K3Sm2ErTe6 (C2/m, #12) was studied in r²SCAN+rVV10, where its mean atomic volume equals 35 Å^3/atom.
Within r2SCAN, MgFeRh4Al2 (P4/mmm) is found to have a CIE L* of 78, an a* of 1, a CIELAB b* of 0.00 and a CIELAB chroma C* of 1.